First-principles data

Task: estimate the ωB97M-V//r2SCAN+rVV10 result for the reaction O-H* + Fe(iPr-amd)2 → O-Fe(iPr-amd)* + HiPr-amd (first ligand exchange; iPr-amd = N,N'-diisopropylacetamidinato) on hydroxylated monoclinic HfO2(-111) surface with terminal and bridging OH densities of 2.3 and 2.3 nm⁻², respectively (1.31 nm² cell) (remark: r2SCAN+rVV10 missed its lab check on barriers).
Answer: Ea,overall incl. desorption (largest energy increase from any state to a later one) 1.58 eV

Q: What does HSE06-D3(BJ)//r2SCAN+rVV10 with a CCSD(T) cluster correction give for the etch step (*Ge)SiH2(OH) + H(g) → *Ge• + SiH3(OH)(g) (H• breaking the last Si-Ge back bond, from the Si side) on H-terminated Ge(111) with one H per top-layer Ge atom (1.25 nm² cell) (remark: this method missed its lab check on barriers; no saddle was found; semilocal DFT tends to lower or remove radicals' barriers)?
A: The Ea,overall (largest rise from any state to a later one, incl. desorption) is 0.28 eV.

Task: estimate the RPBE on rescaled rev-vdW-DF2 geometries result for inward diffusion of S at the Al-terminated Al3Ta(110) surface (1.4 S atoms/nm², from its most stable site on the surface to that 2.15 to 5 Å deep) (remark: not checked against measurements; the saddle leads to a state with a displaced host atom).
Answer: overall activation barrier Ea (not ZPE-corrected) 6.16 eV

Task: estimate the r2SCAN+rVV10 result for the ligand transfer F* + AlCl3 → Cl* + AlFCl2, which hands Cl to the added Al atom (originally bonded to 5 F) on α-AlF3(01-12) plus one AlF3 unit (1.92 nm² cell) (remark: this method missed its lab check on barriers; a higher saddle may lie on the way; a lower path may exist; a more strongly bound state lies off this path; the barrier may be largely the molecule's release from another site).
Answer: Ea,overall (largest rise from any state to a later one, incl. desorption) 2.62 eV

Task: estimate the RPBE//r2SCAN+rVV10 result for the etch step (*Cl)2(*O)2AlCl → the surface without it + AlCl3(g) (AlCl3 leaving; once the site has reacted with 3 HCl) on clean (1-102) face of α-phase Al2O3 (1.22 nm² cell) (remark: not checked against measurements; a lower path may exist; other bonds change too; the products lie above the transition state; the saddle covers only part of the step).
Answer: effective activation energy Ea,eff (largest rise from any state to any subsequent state, desorption included) 1.29 eV

Q: What does r2SCAN+rVV10 on rescaled rev-vdW-DF2 geometries give for outward diffusion of B at the Nb(110) surface (1.6 B atoms/nm², from its most stable site up to 2.15 Å deep to that on the surface) (remark: not checked against measurements)?
A: The overall activation barrier Ea (not ZPE-corrected) is 0.95 eV.

Task: estimate the r2SCAN+rVV10 result for the ligand transfer Cl* + Sn(acac)2 → acac* + SnCl(acac), which hands acac to a top Ni atom (originally bonded to 5 Cl) on NiCl2(10-14) (1.44 nm² cell) (remark: this method missed its lab check on barriers; a higher saddle may lie on the way; a lower path may exist; crowded by its periodic images; no saddle was found; the barrier may be largely the molecule's release from another site).
Answer: Ea,overall (largest rise from any state to a later one, incl. desorption) 1.25 eV

Q: What does r2SCAN+rVV10 on rescaled rev-vdW-DF2 geometries give for inward hopping of H at the Si termination of ZrSi2(021) (axes c < a < b, the most weakly bound atom of an adsorbed layer of 9.8 H atoms/nm² (6 per cell), with the others left on the surface, from its most stable site on the surface to that up to 2.58 Å deep) (remark: not checked against measurements)?
A: The overall activation barrier Ea (not ZPE-corrected) is 1.21 eV.

Task: estimate the BEEF-vdW on rescaled rev-vdW-DF2 geometries result for Cl diffusion into the Mo(111) surface (1.9 Cl atoms/nm², from its most stable site on the surface to that 2.15 to 4.3 Å deep) (remark: not checked against measurements; the saddle leads to a state with a displaced host atom).
Answer: overall activation barrier Ea (not ZPE-corrected) 8.69 eV

Q: What does r2SCAN+rVV10 give for the etch step *Ga + *OH + HF(g) + H2O(g) → *Ga-F + H2O(g) + H2O(g) (HF turning OH into H2O, with H2O as the proton's relay) on GaN (0001) face bearing H2O on one in four first-layer Ga atoms and OH on all the others (1.05 nm² cell) (remark: not checked against measurements; a barrierless path may exist; a higher saddle may lie on the way; a lower path may exist; other bonds change too; the polar slab has an unscreened field; the surface is metastable, as it has a lower form)?
A: The Ea,overall (largest rise from any state to a later one, incl. desorption) is 1.18 eV.

Task: estimate the rev-vdW-DF2//r2SCAN+rVV10 result for the ligand transfer F* + TiCl4 → Cl* + TiFCl3, which hands Cl to a top Y atom (originally bonded to 8 F) on (010)-oriented YF3 surface (1.66 nm² cell) (remark: r2SCAN+rVV10 missed its lab check on barriers; a higher saddle may lie on the way; a lower path may exist; a more strongly bound state lies off this path; the saddle may be that of another motion).
Answer: Ea,overall (largest rise from any state to a later one, incl. desorption) 0.77 eV

Q: What does HSE06-D3(BJ)//r2SCAN+rVV10 give for the etch step *OH + *OH → *O + H2O(g) (H2O forming from OH and a neighbouring OH; once the site has reacted with 2 HCl) on pristine (110) facet of rutile-phase SnO2 (1.29 nm² cell) (remark: not checked against measurements; a better way to the gas may need less; sensitive to the slab's thickness; the initial surface may have a lower form)?
A: The effective activation energy Ea,eff (largest rise from any state to any subsequent state, desorption included) is 3.53 eV.

Task: estimate the rev-vdW-DF2 result for outdiffusion of oxygen at the NiAl(100) surface with Al termination (1.5 O atoms/nm², from its most stable site up to 2.15 Å deep to that on the surface) (remark: not checked against measurements; run without spin, though it may be magnetic).
Answer: overall activation barrier Ea (not ZPE-corrected) 0.60 eV, ZPE correction to the activation energy -0.03 eV and attempt frequency at 300 °C 9.4e+12 s⁻¹

Q: What does RPBE on rescaled rev-vdW-DF2 geometries give for inward diffusion of N at the Si-terminated C49-TiSi2(021) surface (axes a < c < b, 1.2 N atoms/nm², from its most stable site on the surface to that up to 2.37 Å deep) (remark: not checked against measurements; the real surface would probably be partly covered by its own adatoms)?
A: The overall activation barrier Ea (not ZPE-corrected) is 2.52 eV.

Q: What does rev-vdW-DF2//r2SCAN+rVV10 give for the etch step (*Si)(*SiH)2SiH → the surface without it + SiH2(g) (SiH2 leaving, with its neighbour's H) on Si(110), with one H on each top Si atom (1.25 nm² cell) (remark: r2SCAN+rVV10 missed its lab check on barriers; a spin crossing wasn't calculated; for the first to leave a perfect terrace; the products lie above the transition state; the saddle covers only part of the step)?
A: The effective activation energy Ea,eff (largest rise from any state to any subsequent state, desorption included) is 5.21 eV.

Q: What does RPBE on rescaled rev-vdW-DF2 geometries give for O diffusion into the Cu(111) surface (the most weakly bound atom of an adsorbed layer of 5.9 O atoms/nm² (3 per cell), with the others left on the surface, from its most stable site up to 2.15 Å deep to that 2.15 to 4.3 Å deep) (remark: not checked against measurements; a host atom moved far off its site; the saddle leads to a state with another adatom moved)?
A: The overall activation barrier Ea (not ZPE-corrected) is 0.91 eV.